Simulation summary

According to PBEsol, Mn3NiN (manganese nickel nitride) in P-4m2 has an elastic constant C33 of 341.6 GPa, an elastic constant C44 of 74.96 GPa, a highest zone-centre vibration of the computed cell of 739.4 cm⁻¹, a largest spin moment on one atom of 2.211 μB, a Poisson's ratio (Hill average) of 0.260 and a longitudinal speed of sound in a polycrystal of 6.294 km/s.
According to PBEsol, ZrTiPt in P4/nmm has an elastic constant C33 of 182.8 GPa, an elastic constant C44 of 83.54 GPa, a Poisson's ratio (Hill average) of 0.332, a longitudinal speed of sound in a polycrystal of 4.786 km/s, a transverse speed of sound in a polycrystal of 2.403 km/s and an elastic Debye temperature of 309.1 K.
At the HISS level, MoNb2W3 in P4/mmm shows an elastic constant C33 of 489.4 GPa, an elastic constant C44 of 83.14 GPa, a Poisson's ratio (Hill average) of 0.334, a longitudinal speed of sound in a polycrystal of 5.477 km/s, a transverse speed of sound in a polycrystal of 2.737 km/s and an elastic Debye temperature of 361.0 K.
At the PBEsol level, WTiC2 in P31m shows an elastic constant C33 of 487.9 GPa, an elastic constant C44 of 117.2 GPa, a Poisson's ratio (Hill average) of 0.352, a longitudinal speed of sound in a polycrystal of 6.163 km/s, a transverse speed of sound in a polycrystal of 2.947 km/s and an elastic Debye temperature of 443.6 K.
According to PBEsol, Hf3C2F in P-3m1 has an elastic constant C33 of 179.3 GPa, an elastic constant C44 of 33.63 GPa, a Poisson's ratio (Hill average) of 0.330, a longitudinal speed of sound in a polycrystal of 4.361 km/s, a transverse speed of sound in a polycrystal of 2.199 km/s and an elastic Debye temperature of 311.8 K.
According to PBEsol, BaCaZn2In2 in P-3m1 has an elastic constant C33 of 61.46 GPa, an elastic constant C44 of 22.56 GPa, a Poisson's ratio (Hill average) of 0.215, a longitudinal speed of sound in a polycrystal of 3.784 km/s, a transverse speed of sound in a polycrystal of 2.280 km/s and an elastic Debye temperature of 252.4 K.
According to PBEsol, Hf2N2O in I4/mmm has an elastic constant C33 of 282.1 GPa, an elastic constant C44 of 21.18 GPa, a Poisson's ratio (Hill average) of 0.382, a longitudinal speed of sound in a polycrystal of 5.403 km/s, a transverse speed of sound in a polycrystal of 2.362 km/s and an elastic Debye temperature of 308.7 K.
At the PBEsol level, Y2NiZn in P4/mmm shows an elastic constant C33 of 117.3 GPa, an elastic constant C44 of 33.76 GPa, a Drude plasma energy (mean over directions) of 4.301 eV, a Drude plasma energy (in the basal plane) of 4.497 eV, a Drude plasma energy (along c) of 3.880 eV and a resistivity times mean free path, ρλ (mean over directions) of 13.52 10⁻¹⁶ Ω m².
At the PBEsol level, CaMgZn2Al2 in P-3m1 shows an elastic constant C33 of 76.18 GPa, an elastic constant C44 of 17.41 GPa, a Drude plasma energy (mean over directions) of 5.349 eV, a Drude plasma energy (in the basal plane) of 5.438 eV, a Drude plasma energy (along c) of 5.168 eV and a resistivity times mean free path, ρλ (mean over directions) of 14.04 10⁻¹⁶ Ω m².
At the PBEsol level, Ta3W2Ti in P4/mmm shows an elastic constant C33 of 293.8 GPa, an elastic constant C44 of 64.19 GPa, a Drude plasma energy (mean over directions) of 6.110 eV, a Drude plasma energy (in the basal plane) of 6.871 eV, a Drude plasma energy (along c) of 4.191 eV and a resistivity times mean free path, ρλ (mean over directions) of 6.562 10⁻¹⁶ Ω m².
According to LDA, Tl2AlH5 in P4/mmm has an elastic constant C33 of 75.59 GPa, an elastic constant C44 of 15.23 GPa, a Poisson's ratio (Hill average) of 0.303, a longitudinal speed of sound in a polycrystal of 2.757 km/s, a transverse speed of sound in a polycrystal of 1.465 km/s and an elastic Debye temperature of 201.8 K.
According to PBEsol, HfMo2SiC4 in P3m1 has an elastic constant C33 of 260.8 GPa, an elastic constant C44 of 46.39 GPa, a Poisson's ratio (Hill average) of 0.384, a longitudinal speed of sound in a polycrystal of 6.113 km/s, a transverse speed of sound in a polycrystal of 2.655 km/s and an elastic Debye temperature of 382.5 K.
According to PBEsol, Ir5Co in P4/mmm has an elastic constant C33 of 553.9 GPa, an elastic constant C44 of 267.5 GPa, a highest zone-centre vibration of the computed cell of 258.8 cm⁻¹, a largest spin moment on one atom of 1.202 μB, a Poisson's ratio (Hill average) of 0.237 and a longitudinal speed of sound in a polycrystal of 5.598 km/s.
At the HISS level, ZrTiNi2Ge4 in P4mm shows an elastic constant C33 of 210.7 GPa, an elastic constant C44 of 92.90 GPa, a Poisson's ratio (Hill average) of 0.262, a longitudinal speed of sound in a polycrystal of 5.680 km/s, a transverse speed of sound in a polycrystal of 3.225 km/s and an elastic Debye temperature of 432.5 K.
At the PBEsol level, SrCuIrGe2 in I-4m2 shows an elastic constant C33 of 122.1 GPa, an elastic constant C44 of 52.64 GPa, a Drude plasma energy (mean over directions) of 4.867 eV, a Drude plasma energy (in the basal plane) of 4.903 eV, a Drude plasma energy (along c) of 4.795 eV and a resistivity times mean free path, ρλ (mean over directions) of 13.10 10⁻¹⁶ Ω m².
At the PBEsol level, Ga7NAs6 in R3 shows an elastic constant C33 of 161.2 GPa, an elastic constant C44 of 41.26 GPa, a Poisson's ratio (Hill average) of 0.252, a Vickers hardness (empirical estimate) of 7.035 GPa, a longitudinal speed of sound in a polycrystal of 5.057 km/s and a transverse speed of sound in a polycrystal of 2.913 km/s.
At the HSE06 level, NbRh3Al2 in P4/mmm shows an elastic constant C33 of 388.0 GPa, an elastic constant C44 of 132.3 GPa, a Poisson's ratio (Hill average) of 0.278, a longitudinal speed of sound in a polycrystal of 6.562 km/s, a transverse speed of sound in a polycrystal of 3.641 km/s and an elastic Debye temperature of 502.9 K.
At the PBEsol level, ZrMoN in P4/nmm shows an elastic constant C33 of 490.7 GPa, an elastic constant C44 of 114.4 GPa, a Poisson's ratio (Hill average) of 0.266, a longitudinal speed of sound in a polycrystal of 7.362 km/s, a transverse speed of sound in a polycrystal of 4.158 km/s and an elastic Debye temperature of 583.0 K.
At the PBEsol level, Ti2Ru4RhAl3 in P4mm shows an elastic constant C33 of 383.0 GPa, an elastic constant C44 of 96.94 GPa, a Poisson's ratio (Hill average) of 0.285, a longitudinal speed of sound in a polycrystal of 6.680 km/s, a transverse speed of sound in a polycrystal of 3.663 km/s and an elastic Debye temperature of 509.4 K.
At the PBEsol level, BaOsRuO6 in P312 (remark: doubtful) shows an elastic constant C33 of 91.45 GPa, an elastic constant C44 of 33.15 GPa, a largest spin moment on one atom of 0.665 μB, a Poisson's ratio (Hill average) of 0.347, a longitudinal speed of sound in a polycrystal of 4.644 km/s and a transverse speed of sound in a polycrystal of 2.248 km/s.
At the PBEsol level, CaZr2Pt3 in P4/mmm shows an elastic constant C33 of 176.7 GPa, an elastic constant C44 of 30.42 GPa, a Drude plasma energy (mean over directions) of 4.699 eV, a Drude plasma energy (in the basal plane) of 5.266 eV, a Drude plasma energy (along c) of 3.283 eV and a resistivity times mean free path, ρλ (mean over directions) of 11.41 10⁻¹⁶ Ω m².
According to PBEsol, LaRh2Zn3 in P6/mmm has an elastic constant C33 of 222.0 GPa, an elastic constant C44 of 55.98 GPa, a Poisson's ratio (Hill average) of 0.357, a longitudinal speed of sound in a polycrystal of 4.459 km/s, a transverse speed of sound in a polycrystal of 2.100 km/s and an elastic Debye temperature of 273.6 K.
According to PBEsol, Nb2VSi2 in P4/mbm has an elastic constant C33 of 314.5 GPa, an elastic constant C44 of 156.6 GPa, a Poisson's ratio (Hill average) of 0.242, a longitudinal speed of sound in a polycrystal of 7.543 km/s, a transverse speed of sound in a polycrystal of 4.401 km/s and an elastic Debye temperature of 592.5 K.
According to PBEsol, NaCaAsO4 in I-4 has an elastic constant C33 of 38.91 GPa, an elastic constant C44 of 10.45 GPa, a Poisson's ratio (Hill average) of 0.366, a longitudinal speed of sound in a polycrystal of 4.402 km/s, a transverse speed of sound in a polycrystal of 2.021 km/s and an elastic Debye temperature of 260.5 K.
According to HSE06, Nb2W3 in R-3m has an elastic constant C33 of 346.8 GPa, an elastic constant C44 of 111.7 GPa, a Poisson's ratio (Hill average) of 0.353, a longitudinal speed of sound in a polycrystal of 5.087 km/s, a transverse speed of sound in a polycrystal of 2.424 km/s and an elastic Debye temperature of 319.4 K.
According to BEEF-vdW, Sr2BN2Cl in R-3m has an elastic constant C33 of 70.72 GPa, an elastic constant C44 of 11.65 GPa, a Poisson's ratio (Hill average) of 0.327, a longitudinal speed of sound in a polycrystal of 4.582 km/s, a transverse speed of sound in a polycrystal of 2.323 km/s and an elastic Debye temperature of 278.5 K.
At the LDA level, CuAu-ordered CuInS2 in P-4m2 shows an elastic constant C33 of 105.8 GPa, an elastic constant C44 of 38.97 GPa, a Poisson's ratio (Hill average) of 0.341, a longitudinal speed of sound in a polycrystal of 4.936 km/s, a transverse speed of sound in a polycrystal of 2.423 km/s and an elastic Debye temperature of 296.5 K. Experimentally, CuInS2 (roquesite, I-42d) has a Debye temperature of 273 K (extrapolated to 0 K).
According to HSE06, MgScZr in P3m1 has an elastic constant C33 of 142.9 GPa, an elastic constant C44 of 31.06 GPa, a Poisson's ratio (Hill average) of 0.246, a longitudinal speed of sound in a polycrystal of 5.365 km/s, a transverse speed of sound in a polycrystal of 3.115 km/s and an elastic Debye temperature of 357.0 K.
At the PBEsol level, Cd4SSe3 in P-4m2 shows an elastic constant C33 of 65.89 GPa, an elastic constant C44 of 22.89 GPa, a Poisson's ratio (Hill average) of 0.368, a longitudinal speed of sound in a polycrystal of 3.723 km/s, a transverse speed of sound in a polycrystal of 1.701 km/s and an elastic Debye temperature of 189.4 K.
According to PBEsol, GeSi3C3Sn in R3m has an elastic constant C33 of 329.1 GPa, an elastic constant C44 of 55.04 GPa, a Poisson's ratio (Hill average) of 0.275, a Vickers hardness (empirical estimate) of 11.29 GPa, a longitudinal speed of sound in a polycrystal of 7.176 km/s and a transverse speed of sound in a polycrystal of 4.001 km/s.
According to PBEsol, Ca2PdAl3 in R-3m has an elastic constant C33 of 149.1 GPa, an elastic constant C44 of 48.38 GPa, a Drude plasma energy (mean over directions) of 5.126 eV, a Drude plasma energy (in the basal plane) of 5.264 eV, a Drude plasma energy (along c) of 4.838 eV and a resistivity times mean free path, ρλ (mean over directions) of 12.55 10⁻¹⁶ Ω m².
At the PBEsol level, Cd2Zn3Se2Te3 in R3m shows an elastic constant C33 of 91.99 GPa, an elastic constant C44 of 15.99 GPa, a Poisson's ratio (Hill average) of 0.329, a longitudinal speed of sound in a polycrystal of 3.640 km/s, a transverse speed of sound in a polycrystal of 1.839 km/s and an elastic Debye temperature of 202.2 K.